HfFeNiSi2 in I-4m2; PET-OMat-S (machine-learned potential); E_f: -0.68 eV/atom
In2TeS in R3m; LDA (remark: doubtful: it includes the strain energy of another functional's geometry); E_f: -0.38 eV/atom
orthorhombic Al₃As₅BGa in Imm2; r²SCAN; E_f: -0.36 eV/atom
chalcopyrite magnesium silicon arsenide; GGA-PBEsol; E_f: -0.29 eV/atom
monoclinic Au₄Fe₂Pd₃ in C2/m; HSE06; E_f: -0.23 eV/atom
orthorhombic Pb₄Se₂SnTe₃ in Imm2; MACE-MPA-0 (machine-learned potential); E_f: -0.45 eV/atom
Ca2Pd3 in P4/mbm; r2SCAN+SOC (remark: doubtful: it includes the strain energy of another functional's geometry); E_f: -0.63 eV/atom
tetragonal Pt₄Si in P4/nmm; LDA (remark: doubtful: it includes the strain energy of another functional's geometry); E_f: -0.44 eV/atom
tetragonal ordered Fe₃Ga₀.₂Al₀.₈ in P4/mmm; BEEF-vdW (remark: doubtful: it includes the strain energy of another functional's geometry); E_f: -0.19 eV/atom
Be2AsN3 in Cmc21; PBEsol+D3(BJ); E_f: -0.67 eV/atom
tetragonal CaLaSe₂ in P4/mmm; HSE06; E_f: -2.16 eV/atom
monoclinic Cl₄In₂RbTl in P2/m; mBEEF; E_f: -1.31 eV/atom
trigonal N₆STe₂Zr₆ in P3̄1m; r2SCAN+SOC; E_f: -1.72 eV/atom
hexagonal AgMgY in P6̄2m; r²SCAN; E_f: -0.30 eV/atom
TiMnIrGe in F-43m; PET-OMat-S (machine-learned potential); E_f: -0.56 eV/atom
monoclinic B₄Hf₃N₄Sn₅ in Cm; GGA-PBEsol; E_f: -0.21 eV/atom